DFT results

At the r2SCAN level, orthorhombic SrBeTh2N4 (No. 63) shows a DOS effective mass md* of the conduction band of 0.65 mₑ, an effective density of states in the conduction band at 300 K of 1.3e+19 cm⁻³, a gap to the next-higher conduction band of 0.43 eV, an effective mass (holes) of 1.4 mₑ, a valence band DOS mass of 3.6 mₑ and an effective DOS Nv (T = 300 K) of 1.7e+20 cm⁻³.
According to r2SCAN, Na2UO2(P2O7) (Pna21) has a DOS effective mass md* of the conduction band of 48 mₑ, an effective density of states in the conduction band at 300 K of 8.3e+21 cm⁻³, a gap to the next-higher conduction band of 0.00 eV, an effective mass (holes) of 2.8 mₑ, a valence band DOS mass of 3.8 mₑ and an effective DOS Nv (T = 300 K) of 1.9e+20 cm⁻³.
At the r2SCAN+rVV10 level, CaAl2Si2-type BaCd2As2 shows a DOS effective mass md* of the conduction band of 0.40 mₑ, an effective density of states in the conduction band at 300 K of 6.3e+18 cm⁻³, a gap to the next-higher conduction band of 0.08 eV, an effective mass (holes) of 0.35 mₑ, a valence band DOS mass of 0.71 mₑ and an effective DOS Nv (T = 300 K) of 1.5e+19 cm⁻³.
At the r2SCAN+rVV10 level, monoclinic Sr2SiTe2S2 (No. 11) shows a DOS effective mass md* of the conduction band of 0.54 mₑ, an effective density of states in the conduction band at 300 K of 9.9e+18 cm⁻³, a gap to the next-higher conduction band of 0.43 eV, an effective mass (holes) of 0.56 mₑ, a valence band DOS mass of 0.61 mₑ and an effective DOS Nv (T = 300 K) of 1.2e+19 cm⁻³.
According to r2SCAN, MgGaAs (C2) has a DOS effective mass md* of the conduction band of 0.55 mₑ, an effective density of states in the conduction band at 300 K of 1e+19 cm⁻³, a gap to the next-higher conduction band of 0.42 eV, an effective mass (holes) of 0.29 mₑ, a valence band DOS mass of 0.66 mₑ and an effective DOS Nv (T = 300 K) of 1.3e+19 cm⁻³.
According to r2SCAN+rVV10, C8H12Li2N2O13 (P21/m) has a DOS effective mass md* of the conduction band of 3.7 mₑ, an effective density of states in the conduction band at 300 K of 1.8e+20 cm⁻³, a gap to the next-higher conduction band of 0.10 eV, an effective mass (holes) of 13 mₑ, a valence band DOS mass of 11 mₑ and an effective DOS Nv (T = 300 K) of 8.7e+20 cm⁻³.
At the r2SCAN+rVV10 level, C14H14CdCl2N2O4 (P-1) shows a DOS effective mass md* of the conduction band of 3.7 mₑ, an effective density of states in the conduction band at 300 K of 1.8e+20 cm⁻³, a gap to the next-higher conduction band of 0.09 eV, an effective mass (holes) of 3.1 mₑ, a valence band DOS mass of 4.3 mₑ and an effective DOS Nv (T = 300 K) of 2.2e+20 cm⁻³.
According to r2SCAN+rVV10, orthorhombic C2H4AlCl4Cu (No. 33) has a DOS effective mass md* of the conduction band of 2.9 mₑ, an effective density of states in the conduction band at 300 K of 1.2e+20 cm⁻³, a gap to the next-higher conduction band of 0.00 eV, an effective mass (holes) of 12 mₑ, a valence band DOS mass of 13 mₑ and an effective DOS Nv (T = 300 K) of 1.2e+21 cm⁻³.